Calculated properties

compound, symmetry, case, method, DOS near E_F (about ±0.4 eV) [states/eV per atom]
HfWCGe, R3m, -, GGA-PBEsol, 0.407
Pd₃AuSn₂ intermetallic, P3̄m1, -, GGA-PBEsol, 0.367
strontium silicide (SrSi₂), R3̄m, "neutral Vac_{Si}, calculated in a cell of 36 atoms", r2SCAN meta-GGA, 0.246
HfNbCN, R3m, "Zr_{Hf}, Zr doping level: 25%", AM05, 0.330